Computed values

Task: estimate the r2SCAN result for intermetallic Ba₂AgAu₄In₃ [P-4m2].
Answer: volume 26.1 Å³ per atom

Task: estimate the r2SCAN result for intermetallic Ti₅NbRh₆ [Immm].
Answer: real part of the dielectric function at 633 nm -1.2 and imaginary part of the dielectric function at 633 nm 27